1. barium copper gallium germanide Ba2Cu4GaGe3 (space group No. 115): r2SCAN meta-GGA bulk resistivity times mean free path along the axis where the product is largest 23.7 ×10⁻¹⁶ Ω m²
2. lead magnesium osmium oxide PbMgOsO6 (space group No. 149): r2SCAN meta-GGA bulk resistivity times mean free path along the axis where the product is largest 152 ×10⁻¹⁶ Ω m²
3. Y-Rh-Pt compound Y2RhPt (space group No. 123): r2SCAN meta-GGA bulk resistivity times mean free path along the axis where the product is largest 11.2 ×10⁻¹⁶ Ω m²
4. Mg-Zr-Cu compound MgZrCu (space group No. 189): r2SCAN meta-GGA bulk resistivity times mean free path along the axis where the product is largest 28.6 ×10⁻¹⁶ Ω m², spin polarization P of the electric current -31 %
5. Ti3Mo2Au (space group P4/mmm): r2SCAN meta-GGA bulk resistivity times mean free path along the axis where the product is largest 15.8 ×10⁻¹⁶ Ω m²
6. Ba-Pd-Ag compound Ba2Pd2Ag (space group No. 15): r2SCAN meta-GGA bulk resistivity times mean free path along the axis where the product is largest 54.4 ×10⁻¹⁶ Ω m²
7. Mo-Pt-In compound MoPt12In3 (space group No. 123): r2SCAN meta-GGA bulk resistivity times mean free path along the axis where the product is largest 35.6 ×10⁻¹⁶ Ω m², spin polarization P of the electric current 13 %
8. nickel copper germanide Ni5CuGe2 (space group No. 55): r2SCAN meta-GGA bulk resistivity times mean free path along the axis where the product is largest 18.6 ×10⁻¹⁶ Ω m²
9. Dy-Mn compound DyMn2 (space group No. 63): r2SCAN meta-GGA bulk resistivity times mean free path along the axis where the product is largest 33.2 ×10⁻¹⁶ Ω m², spin polarization P of the electric current 33 %
10. Sr3Zn5 (space group C2/m): r2SCAN meta-GGA bulk resistivity times mean free path along the axis where the product is largest 33.7 ×10⁻¹⁶ Ω m²
11. Zr-Ru-Cu compound Zr3RuCu2 (space group No. 164): r2SCAN meta-GGA bulk resistivity times mean free path along the axis where the product is largest 13.9 ×10⁻¹⁶ Ω m²
12. Sc6C2NS3 (space group C2/m): r2SCAN meta-GGA bulk resistivity times mean free path along the axis where the product is largest 30.3 ×10⁻¹⁶ Ω m²
13. yttrium scandium hafnium nitride Y2ScHf3N6 (space group No. 12): r2SCAN meta-GGA bulk resistivity times mean free path along the axis where the product is largest 14.2 ×10⁻¹⁶ Ω m²
14. Hf-Zr-Ti compound HfZr6Ti2 (space group No. 191): r2SCAN meta-GGA bulk resistivity times mean free path along the axis where the product is largest 14.6 ×10⁻¹⁶ Ω m²
15. yttrium scandium telluride Y2ScTe (space group No. 38): r2SCAN+rVV10 bulk resistivity times mean free path along the axis where the product is largest 107 ×10⁻¹⁶ Ω m²
16. calcium ruthenium tin boride CaRu2Sn2B (space group No. 123): r2SCAN meta-GGA bulk resistivity times mean free path along the axis where the product is largest 26.4 ×10⁻¹⁶ Ω m²
17. Pt-Ga-Sn compound Pt3Ga2Sn (space group No. 11): r2SCAN meta-GGA bulk resistivity times mean free path along the axis where the product is largest 31.5 ×10⁻¹⁶ Ω m²
18. barium gallium silicide Ba2GaSi (space group No. 11): r2SCAN meta-GGA bulk resistivity times mean free path along the axis where the product is largest 163 ×10⁻¹⁶ Ω m², spin polarization P of the electric current 22 %
19. LaInGe2 (space group P42mc): r2SCAN meta-GGA bulk resistivity times mean free path along the axis where the product is largest 108 ×10⁻¹⁶ Ω m²
20. palladium tin antimonide Pd2SnSb (space group No. 57): r2SCAN meta-GGA bulk resistivity times mean free path along the axis where the product is largest 15.5 ×10⁻¹⁶ Ω m²
21. Ti-Ir-Ga compound Ti6IrGa5 (space group No. 71): r2SCAN meta-GGA bulk resistivity times mean free path along the axis where the product is largest 36.7 ×10⁻¹⁶ Ω m²
22. sodium americium sulfide Na2AmS3 (space group No. 12): r2SCAN meta-GGA bulk resistivity times mean free path along the axis where the product is largest 299 ×10⁻¹⁶ Ω m², spin polarization P of the electric current 100 %
23. ZrTaMn2Ir2Al2 (space group No. 115): r2SCAN meta-GGA bulk resistivity times mean free path along the axis where the product is largest 22.1 ×10⁻¹⁶ Ω m²
24. BaIrGeBi (space group No. 129): r2SCAN+rVV10 bulk resistivity times mean free path along the axis where the product is largest 444 ×10⁻¹⁶ Ω m²
25. Zr2CAs (space group No. 194): r2SCAN meta-GGA bulk resistivity times mean free path along the axis where the product is largest 37.9 ×10⁻¹⁶ Ω m²
26. Co-Ga compound Co3Ga (space group No. 139): r2SCAN meta-GGA bulk resistivity times mean free path along the axis where the product is largest 10.1 ×10⁻¹⁶ Ω m², spin polarization P of the electric current 80 %
27. Li2TiIr2ZnGa2 (space group No. 115): r2SCAN meta-GGA bulk resistivity times mean free path along the axis where the product is largest 20.5 ×10⁻¹⁶ Ω m²
28. Sr-Mg-In compound Sr3Mg2In7 (space group No. 166): r2SCAN meta-GGA bulk resistivity times mean free path along the axis where the product is largest 24.5 ×10⁻¹⁶ Ω m²
29. Ca-Cu-Ga compound Ca2Cu4Ga3 (space group No. 64): r2SCAN meta-GGA bulk resistivity times mean free path along the axis where the product is largest 15.3 ×10⁻¹⁶ Ω m²
30. Sc-Pt compound Sc5Pt (space group No. 12): r2SCAN meta-GGA bulk resistivity times mean free path along the axis where the product is largest 28.6 ×10⁻¹⁶ Ω m², spin polarization P of the electric current -10 %
31. Y-Rh-Ag compound Y4RhAg3 (space group No. 123): r2SCAN meta-GGA bulk resistivity times mean free path along the axis where the product is largest 13.8 ×10⁻¹⁶ Ω m²
32. SrZnAl (space group Cmce): r2SCAN meta-GGA bulk resistivity times mean free path along the axis where the product is largest 20.4 ×10⁻¹⁶ Ω m²